Crystal	System	Theory	Remark	Result
Ga-segregated Mo(001)/TiN(001) coincidence interface	one solute atom per 0.79 nm², matched at 8:9 surface cells, rotated by 45°, TiN strained by -0.7% and -0.7%	RPBE	the same calculation in r2SCAN missed its lab check; an idealized interface, with no sites tried inside the TiN	change in ideal work of separation per segregant atom, Rice-Wang thermodynamic model, segregant on the TiN fracture surface (negative if embrittling) 2.26 eV
Ta at the Σ17 (410)[001] symmetric tilt grain boundary in fcc Cu	one solute atom per 0.79 nm²	PBEsol	only its sign in r2SCAN was checked against measurements	solute-induced change in the work of separation per solute atom in the Rice-Wang model, solute staying where cleavage leaves it (negative = embrittling) 1.65 eV
Ti replacing Si at the (111) twin boundary in NiSi with the MnP structure	one solute atom per 1.14 nm²	PBEsol	not checked against measurements; the cut leaves faces that lie above the crystal's plain ones	solute-induced change in the work of separation per solute atom in the Rice-Wang model, solute staying where cleavage leaves it (negative = embrittling) -0.22 eV
Zr substitution for Hf at the (-111) twin boundary in m-HfO2	charge 0, one solute atom per 1.32 nm²	PBEsol	not checked against measurements	solute-induced change in the work of separation per solute atom in the Rice-Wang model, solute staying where cleavage leaves it (negative = embrittling) 0.03 eV
C11b MoSi2 with Cu substituted on Mo sites at the (103)[010] symmetric tilt grain boundary	one solute atom per 0.99 nm²	RPBE	not checked against measurements	ΔW_sep per solute atom (Rice-Wang), solute at the most stable site of either fracture surface, negative for embrittlement -2.11 eV
Si-site As substitution at the coincidence interface joining Pnma NiSi(010) to two-layer graphene	one solute atom per 1.13 nm², matched at 4:21 surface cells, rotated by 12.6°, graphene strained by 2.4% and 1%	rev-vdW-DF2	the same calculation in r2SCAN missed its lab check; an idealized interface, with no sites tried inside the graphene	change in ideal work of separation per segregant atom, Rice-Wang thermodynamic model, segregant on the NiSi fracture surface (negative if embrittling) 0.00 eV
Ti substituting for Si at the coincidence interface of Si-terminated CoSi2(111) with Ru(0001)	one solute atom per 0.86 nm², matched at 7:13 surface cells, rotated by 5.2°, Ru strained by 2% and 2%	r²SCAN	this method missed its lab check; an idealized interface, with no sites tried inside the Ru; the conductor would break within itself first	effect of solute on work of separation, per solute atom, Rice-Wang (positive = cohesion-enhancing, negative = embrittling), Ru-side fracture surface carrying the solute 1.92 eV; change in work of separation per area for cleavage that leaves the solute on ruthenium 0.36 J m-2
solute Ca at a Σ = 3 (110) twist boundary in BCC Mo	one solute atom per 0.84 nm²	r²SCAN	only its sign was checked against measurements	solute-induced change in the work of separation per solute atom in the Rice-Wang model, solute staying where cleavage leaves it (negative = embrittling) -3.26 eV; solute-induced change in work of separation, without solute migration to a more stable surface site -0.62 J m-2
interstitial C at the coincidence interface of Si-terminated CoSi2(111) with N-terminated wurtzite AlN(000-1)	one solute atom per 1.10 nm², matched at 9:13 surface cells, rotated by 13.9°, AlN strained by 0.7% and 0.7%	RPBE	the same calculation in r2SCAN missed its lab check; an idealized interface, with no sites tried inside the AlN; it's nearly two separate defects in one place; on the faces it's nearly two separate defects; the conductor would break within itself first; includes a transfer of charge that parted faces wouldn't have	change in ideal work of separation per segregant atom, Rice-Wang thermodynamic model, segregant on the AlN fracture surface (negative if embrittling) -1.93 eV
Si-terminated CoSi2(111)/N-terminated TaN(0001) (WC type) coincidence interface with Ti on the Co site	one solute atom per 0.86 nm², matched at 7:12 surface cells, rotated by 10.9°, TaN strained by -2.2% and -2.2%	r²SCAN	this method missed its lab check; an idealized interface, with no sites tried inside the TaN; a lower structure may exist; the clean interface may be only metastable; the conductor would break within itself first; the fracture surfaces are metastable	change in ideal work of separation per segregant atom, Rice-Wang thermodynamic model, segregant on the CoSi2 fracture surface (negative if embrittling) 2.52 eV; shift in the work of separation per unit interface area due to segregation, for cleavage leaving the solute on CoSi2 0.47 J m-2
Hf at the Σ5 (001) twist grain boundary in fcc Rh	one solute atom per 0.72 nm²	RPBE	only its sign in r2SCAN was checked against measurements	solute-induced change in the work of separation per solute atom in the Rice-Wang model, solute staying where cleavage leaves it (negative = embrittling) 0.45 eV
Mo at the coincidence interface of Rh(111) with bcc Ta(110)	one solute atom per 0.75 nm², matched at 6:5 surface cells, rotated by 19.5°, Ta strained by -0.4% and -2.4%	r²SCAN	this method missed its lab check; an idealized interface, with no sites tried inside the Ta; the host has moments that may be an artifact; the conductor would break within itself first	effect of solute on work of separation, per solute atom, Rice-Wang (positive = cohesion-enhancing, negative = embrittling), Rh-side fracture surface carrying the solute -0.49 eV; change in work of separation per area for cleavage that leaves the solute on rhodium -0.10 J m-2
Mn replacing Al at the coincidence heterointerface of NiAl(110) and the Ta-terminated (0001) face of WC-prototype TaN	one solute atom per 1.51 nm², matched at 13:20 surface cells, rotated by 16.1°, TaN strained by 1.5% and -0.6%	r²SCAN	this method missed its lab check; an idealized interface, with no sites tried inside the TaN; the host has moments that may be an artifact; the conductor would break within itself first	change in ideal work of separation per segregant atom, Rice-Wang thermodynamic model, segregant on the TaN fracture surface (negative if embrittling) 1.88 eV; shift in the work of separation per unit interface area due to segregation, for cleavage leaving the solute on TaN 0.20 J m-2
interstitial O at the coincidence interface of Al3Sc(111) with O-terminated α-quartz SiO2(0001)	one solute atom per 0.87 nm², matched at 3:4 surface cells, rotated by 30°, SiO2 strained by 1.7% and 1.7%	PBEsol	the same calculation in r2SCAN missed its lab check; an idealized interface, with no sites tried inside the SiO2; the partner has distorted; the fracture surfaces are metastable; may depend strongly on the coverage; a lower structure may exist; the conductor would break within itself first; the bare oxygen-rich face may have a lower form	change in ideal work of separation per segregant atom, Rice-Wang thermodynamic model, segregant on the Al3Sc fracture surface (negative if embrittling) 0.01 eV
S substituting for Si at the coincidence interface of C54 TiSi2(001) with N-terminated wurtzite AlN(000-1)	one solute atom per 0.79 nm², matched at 4:9 surface cells, rotated by 0.1°, AlN strained by 2.5% and 1.9%, with a the shortest axis and c the longest	RPBE	the same calculation in r2SCAN missed its lab check; an idealized interface, with no sites tried inside the AlN; may depend strongly on the coverage; the conductor would break within itself first; the fracture surfaces are metastable	change in ideal work of separation per segregant atom, Rice-Wang thermodynamic model, segregant on the TiSi2 fracture surface (negative if embrittling) -1.69 eV
S-for-Si substitution at the coincidence interface of Ru(0001) on tetragonal MoSi2(110)	one solute atom per 1.24 nm², matched at 7:19 surface cells, rotated by 4.2°, Ru strained by 1.6% and 1.3%	PBEsol	the same calculation in r2SCAN missed its lab check; an idealized interface, with no sites tried inside the Ru; the conductor would break within itself first	effect of solute on work of separation, per solute atom, Rice-Wang (positive = cohesion-enhancing, negative = embrittling), Ru-side fracture surface carrying the solute -1.65 eV
Co at the coincidence interface of Cu(111) with Al-terminated wurtzite AlN(0001)	one solute atom per 0.72 nm², matched at 13:9 surface cells, rotated by 13.9°, AlN strained by -2.2% and -2.2%	RPBE	the same calculation in r2SCAN missed its lab check; an idealized interface, with no sites tried inside the AlN; the host has moments that may be an artifact; the conductor would break within itself first; includes a transfer of charge that parted faces wouldn't have	change in ideal work of separation per segregant atom, Rice-Wang thermodynamic model, segregant on the AlN fracture surface (negative if embrittling) 0.27 eV
Al on the Mo site at the tetragonal MoSi2(110)/TiN(001) coincidence interface	one solute atom per 1.06 nm², matched at 6:12 surface cells, rotated by 1.7°, TiN strained by 2.7% and -3.8%	RPBE	the same calculation in r2SCAN missed its lab check; an idealized interface, with no sites tried inside the TiN; a lower, rearranged form isn't counted	change in ideal work of separation per segregant atom, Rice-Wang thermodynamic model, segregant on the MoSi2 fracture surface (negative if embrittling) -0.86 eV
Mo at the Ir(111)/TiN(111) coincidence interface with Ti-terminated TiN	one solute atom per 1.02 nm², matched at 16:13 surface cells, rotated by 13.9°, TiN strained by 0.8% and 0.8%	RPBE	the same calculation in r2SCAN missed its lab check; an idealized interface, with no sites tried inside the TiN; the conductor would break within itself first	effect of solute on work of separation, per solute atom, Rice-Wang (positive = cohesion-enhancing, negative = embrittling), Ir-side fracture surface carrying the solute -0.42 eV
Ru at the coherent interface of Ir(111) with Ru(0001)	one solute atom per 0.77 nm², matched at 1:1 surface cells, rotated by 0°, Ru strained by 0.5% and 0.5%	r²SCAN	this method missed its lab check; an idealized interface, with no sites tried inside the Ru; the conductor would break within itself first	effect of solute on work of separation, per solute atom, Rice-Wang (positive = cohesion-enhancing, negative = embrittling), Ir-side fracture surface carrying the solute -0.16 eV; change in work of separation per area for cleavage that leaves the solute on iridium -0.03 J m-2
S at the Ru(0001)/Ta-terminated WC-type TaN(0001) coincidence interface	one solute atom per 1.01 nm², matched at 16:13 surface cells, rotated by 13.9°, TaN strained by 2.2% and 2.2%	PBEsol	the same calculation in r2SCAN missed its lab check; an idealized interface, with no sites tried inside the TaN; the conductor would break within itself first	change in ideal work of separation per segregant atom, Rice-Wang thermodynamic model, segregant on the TaN fracture surface (negative if embrittling) -3.95 eV
Sb occupying Si sites at the coincidence-lattice interface of B20-structured CoSi(001) against N-terminated TiN(111)	one solute atom per 1.15 nm², matched at 6:15 surface cells, rotated by 0°, TiN strained by 1.5% and -2.4%	r²SCAN	this method missed its lab check; an idealized interface, with no sites tried inside the TiN; r2SCAN probably overstates its magnetism; may not be fully relaxed; the host has moments that may be an artifact; the interface was relaxed in a higher electronic state	change in ideal work of separation per segregant atom, Rice-Wang thermodynamic model, segregant on the CoSi fracture surface (negative if embrittling) -1.57 eV; shift in the work of separation per unit interface area due to segregation, for cleavage leaving the solute on CoSi -0.22 J m-2
Mn replacing Si at the coincidence interface between tetragonal MoSi2 (110) and β-phase Si3N4 (0001)	one solute atom per 0.53 nm², matched at 3:1 surface cells, rotated by 29.9°, Si3N4 strained by 3.1% and 2.8%	RPBE	the same calculation in r2SCAN missed its lab check; an idealized interface, with no sites tried inside the Si3N4; the fracture surfaces are metastable; includes a transfer of charge that parted faces wouldn't have	change in ideal work of separation per segregant atom, Rice-Wang thermodynamic model, segregant on the Si3N4 fracture surface (negative if embrittling) 0.51 eV
Mo substituting for Cu at the (112)[1-10] symmetric tilt grain boundary in θ-CuAl2	one solute atom per 0.83 nm²	PBEsol	not checked against measurements; the fracture surfaces are metastable	ΔW_sep per solute atom (Rice-Wang), solute at the most stable site of either fracture surface, negative for embrittlement 0.10 eV
interfacial N in the Rh(111)/Si3N4(0001) coincidence interface (beta polymorph of Si3N4)	one solute atom per 1.56 nm², matched at 25:3 surface cells, rotated by 30°, Si3N4 strained by 2% and 2%	r²SCAN	this method missed its lab check; an idealized interface, with no sites tried inside the Si3N4; the host has moments that may be an artifact; the fracture surfaces are metastable; includes a transfer of charge that parted faces wouldn't have	change in ideal work of separation per segregant atom, Rice-Wang thermodynamic model, segregant on the Si3N4 fracture surface (negative if embrittling) 0.87 eV; shift in the work of separation per unit interface area due to segregation, for cleavage leaving the solute on Si3N4 0.09 J m-2
aluminum at the coherent Rh(111)//Ru(0001) interphase boundary	one solute atom per 0.75 nm², matched at 1:1 surface cells, rotated by 0°, Ru strained by -0.6% and -0.6%	r²SCAN	this method missed its lab check; an idealized interface, with no sites tried inside the Ru; the host has moments that may be an artifact; the conductor would break within itself first	effect of solute on work of separation, per solute atom, Rice-Wang (positive = cohesion-enhancing, negative = embrittling), Rh-side fracture surface carrying the solute -0.33 eV; change in work of separation per area for cleavage that leaves the solute on rhodium -0.07 J m-2
Nb at the coincidence interface of Cu(111) with Ru(0001)	one solute atom per 0.72 nm², matched at 13:12 surface cells, rotated by 16.1°, Ru strained by -2.7% and -2.7%	r²SCAN	this method missed its lab check; an idealized interface, with no sites tried inside the Ru; the conductor would break within itself first	effect of solute on work of separation, per solute atom, Rice-Wang (positive = cohesion-enhancing, negative = embrittling), Cu-side fracture surface carrying the solute 1.05 eV; change in work of separation per area for cleavage that leaves the solute on copper 0.23 J m-2
interstitial F at the Si-terminated NiSi2(111)/N-terminated TiN(111) coincidence interface	one solute atom per 0.88 nm², matched at 7:12 surface cells, rotated by 10.9°, TiN strained by -2.8% and -2.8%	PBEsol	the same calculation in r2SCAN missed its lab check; an idealized interface, with no sites tried inside the TiN; the fracture surfaces are metastable; the conductor would break within itself first	change in ideal work of separation per segregant atom, Rice-Wang thermodynamic model, segregant on the TiN fracture surface (negative if embrittling) -0.79 eV
Cl at the (21-31) twin boundary in hcp Ru	one solute atom per 0.93 nm²	PBEsol	only its sign in r2SCAN was checked against measurements	solute-induced change in the work of separation per solute atom in the Rice-Wang model, solute staying where cleavage leaves it (negative = embrittling) -3.60 eV
Co at the Rh(111)/TiN(001) coincidence interface	one solute atom per 1.00 nm², matched at 16:11 surface cells, rotated by 4.3°, TiN strained by 2.4% and -0.8%	r²SCAN	this method missed its lab check; an idealized interface, with no sites tried inside the TiN; the host has moments that may be an artifact	effect of solute on work of separation, per solute atom, Rice-Wang (positive = cohesion-enhancing, negative = embrittling), Rh-side fracture surface carrying the solute -0.10 eV; change in work of separation per area for cleavage that leaves the solute on rhodium -0.02 J m-2
Hf at the coincidence interface of Cu(111) with N-terminated WC-type TaN(0001)	one solute atom per 0.66 nm², matched at 4:3 surface cells, rotated by 30°, TaN strained by -0.6% and -0.6%	PBEsol	the same calculation in r2SCAN missed its lab check; an idealized interface, with no sites tried inside the TaN; may depend strongly on the coverage; the two sides sheared, so it depends on the coverage; the fracture surfaces are metastable	effect of solute on work of separation, per solute atom, Rice-Wang (positive = cohesion-enhancing, negative = embrittling), Cu-side fracture surface carrying the solute 2.86 eV
substitutional Co on W sites at the WSi2(110)/TiN(111) interface (tetragonal WSi2, Ti-terminated TiN)	one solute atom per 0.71 nm², matched at 4:9 surface cells, rotated by 0.2°, TiN strained by 1.2% and 0.4%	RPBE	the same calculation in r2SCAN missed its lab check; an idealized interface, with no sites tried inside the TiN; the conductor would break within itself first	change in ideal work of separation per segregant atom, Rice-Wang thermodynamic model, segregant on the TiN fracture surface (negative if embrittling) 2.11 eV